DFT results

Crystal, Symmetry, Theory, Result
Rb2PdP2, "Cmcm, #63", HSE06 hybrid DFT, theoretical energy gap 1.77 eV
Dy5Ru19P12, P-62m, r2SCAN meta-GGA, mean Dy Bader volume 14.9 Å^3; mean Ru Bader volume 15.4 Å^3; mean P Bader volume 13.6 Å^3
HfTiMoAl, "F-43m, #216", r2SCAN meta-GGA, imaginary part of the dielectric constant due to interband transitions at 0.5 eV 20; imaginary part of the dielectric constant due to interband transitions at 0.75 eV 21; imaginary part of the dielectric constant due to interband transitions at 1 eV 43; imaginary part of the dielectric constant due to interband transitions at 1.25 eV 49; imaginary part of the dielectric constant due to interband transitions at 1.5 eV 34; imaginary part of the dielectric constant due to interband transitions at 2 eV 20
Y5AuSn3, "P6_3/mcm, #193", r2SCAN meta-GGA, Y 4d partial density of states at the Fermi level per eV per Y atom 0.98; Au 5d partial density of states at the Fermi level per eV per Au atom 0.061; Sn 5s partial density of states at the Fermi level per eV per Sn atom 0.011; Sn 5p partial density of states at the Fermi level per eV per Sn atom 0.13
BiC3N3H6S6, "P-1, #2", r²SCAN+rVV10, mean Bi Bader volume 21.3 Å^3; mean C Bader volume 8.3 Å^3; mean N Bader volume 15.3 Å^3; mean H Bader volume 3.6 Å^3; mean S Bader volume 28.0 Å^3
V4CrMn5, "P4/mmm, #123", r²SCAN + SOC, spin part of the magnetisation 0.13 T
Sr3CaN2I2, "Cm, #8", r²SCAN+rVV10, E_f -1.36 eV atom⁻¹
Y2NiSi2, "C2/m, #12", r2SCAN meta-GGA, G 68.4 GPa; Young's modulus 168 GPa; Poisson ratio (ν) 0.23; crystallographic density D_x 5.14 g/cm³; bulk modulus −V(∂P/∂V) 103 GPa; universal elastic anisotropy index 0.13